crystal; system; theory; remark; result
pristine Mo(110); "MoCl5 adsorbed on a full inhibitor layer of pyridine (bound by pyridine → C5H4N* + ½ H2; 4.6 per nm²), slab cell with a surface area of 1.54 nm²"; transition-state theory on optB88-vdW//r²SCAN+rVV10; "not checked against measurements; each molecule is taken to wait as the bound ion; the adsorbed precursor is ionized, so this holds only at about one per cell; with estimated vibrations"; "Arrhenius Ea for molecular desorption at 400 °C 2.13 eV; decadic logarithm of the molecular desorption rate constant in s⁻¹ at 250 °C -3.7; decadic logarithm of the molecular desorption rate constant in s⁻¹ at 400 °C 0.9; decadic logarithm of the molecular desorption rate constant in s⁻¹ at 550 °C 3.8"
O-terminated TiN(111) with 1 ML O on the sites of the next N layer and H on 1/3 of the O atoms; "MoO2Cl2 adsorbed on a full inhibitor layer of trimethoxy(propyl)silane (bound by Si(nPr)(OMe)3 + H* → SiC5H13O2* + CH4O; 1.8 per nm²), slab cell with a surface area of 1.62 nm²"; transition-state theory on r²SCAN+rVV10; "not checked against measurements; the adsorbed precursor is ionized, so this holds only at about one per cell; with estimated vibrations"; "Arrhenius Ea for molecular desorption at 400 °C 0.77 eV; log10(A_des / s⁻¹) for molecular desorption at 400 °C 16.4; decadic logarithm of the molecular desorption rate constant in s⁻¹ at 250 °C 9.0; decadic logarithm of the molecular desorption rate constant in s⁻¹ at 400 °C 10.7; decadic logarithm of the molecular desorption rate constant in s⁻¹ at 550 °C 11.7"
amorphous Ta2O5 with 4.7 OH per 100 Å² of surface; tricarbonyl(cycloheptatriene)molybdenum adsorbed, slab cell with a surface area of 1.27 nm²; transition-state theory on r²SCAN+rVV10; "not checked against measurements; one patch of a glass that a learned potential made; the slab has a lower form"; "Arrhenius Ea for molecular desorption at 250 °C 1.30 eV; log10(A_des / s⁻¹) for molecular desorption at 250 °C 18.8; decadic logarithm of the molecular desorption rate constant in s⁻¹ at 150 °C 3.2; decadic logarithm of the molecular desorption rate constant in s⁻¹ at 250 °C 6.2; decadic logarithm of the molecular desorption rate constant in s⁻¹ at 350 °C 8.2; decadic logarithm of the molecular desorption rate constant in s⁻¹ at 450 °C 9.6"
NH2-covered SiO2(101) in the α-cristobalite phase with an areal density of 4.9 NH2/nm²; MoCl5 adsorbed, slab cell with a surface area of 1.63 nm²; transition-state theory on r²SCAN+rVV10; "not checked against measurements; the slab has a lower form; the surface is metastable, as it has a lower form"; "Arrhenius Ea for molecular desorption at 250 °C 1.48 eV; log10(A_des / s⁻¹) for molecular desorption at 250 °C 18.2; decadic logarithm of the molecular desorption rate constant in s⁻¹ at 150 °C 0.5; decadic logarithm of the molecular desorption rate constant in s⁻¹ at 250 °C 3.9; decadic logarithm of the molecular desorption rate constant in s⁻¹ at 350 °C 6.2; decadic logarithm of the molecular desorption rate constant in s⁻¹ at 450 °C 7.8"
amorphous HfO2 with 6.7 OH per 100 Å² of surface; "tetrakis(dimethylamido)hafnium adsorbed on a full inhibitor layer of aniline (bound by aniline + OH* → C6H6N* + H2O; 4.2 per nm²), less one molecule per cell,, slab cell with a surface area of 1.19 nm²"; transition-state theory on HSE06-D3(BJ)//r²SCAN+rVV10; "not checked against measurements; one patch of a glass that a learned potential made; with estimated vibrations"; "Arrhenius Ea for molecular desorption at 250 °C 0.90 eV; decadic logarithm of the molecular desorption rate constant in s⁻¹ at 150 °C 8.4; decadic logarithm of the molecular desorption rate constant in s⁻¹ at 250 °C 10.5; decadic logarithm of the molecular desorption rate constant in s⁻¹ at 350 °C 11.8"
amorphous Al2O3 with 7.2 OH per 100 Å² of surface; MoOF4 adsorbed, slab cell with a surface area of 1.11 nm²; transition-state theory on HSE06-D3(BJ)//r²SCAN+rVV10; "not checked against measurements; one patch of a glass that a learned potential made; the reference surface relaxed to a lower form; the slab has a lower form"; "Arrhenius Ea for molecular desorption at 250 °C 1.99 eV; decadic logarithm of the molecular desorption rate constant in s⁻¹ at 150 °C -6.2; decadic logarithm of the molecular desorption rate constant in s⁻¹ at 250 °C -1.7; decadic logarithm of the molecular desorption rate constant in s⁻¹ at 350 °C 1.4; decadic logarithm of the molecular desorption rate constant in s⁻¹ at 450 °C 3.6"
pristine W(110); "SiH2I2 adsorbed on a full inhibitor layer of aniline (bound by aniline → C6H6N* + ½ H2; 2.0 per nm²), slab cell with a surface area of 1.48 nm²"; transition-state theory on optB88-vdW//r²SCAN+rVV10; "not checked against measurements; with estimated vibrations"; "Arrhenius Ea for molecular desorption at 400 °C 2.72 eV; decadic logarithm of the molecular desorption rate constant in s⁻¹ at 250 °C -8.9; decadic logarithm of the molecular desorption rate constant in s⁻¹ at 400 °C -3.1; decadic logarithm of the molecular desorption rate constant in s⁻¹ at 550 °C 0.6"
pristine Co(0001); "bis(cyclopentadienyl)cobalt adsorbed on a full inhibitor layer of aniline (bound by aniline → C6H6N* + ½ H2; 2.0 per nm²), slab cell with a surface area of 1.47 nm²"; transition-state theory on optB88-vdW//r²SCAN+rVV10; "not checked against measurements; its electronic state is in doubt; the inhibitors move aside, over an unknown barrier; with estimated vibrations"; "Arrhenius Ea for molecular desorption at 250 °C 1.04 eV; decadic logarithm of the molecular desorption rate constant in s⁻¹ at 150 °C 4.1; decadic logarithm of the molecular desorption rate constant in s⁻¹ at 250 °C 6.5; decadic logarithm of the molecular desorption rate constant in s⁻¹ at 350 °C 8.1"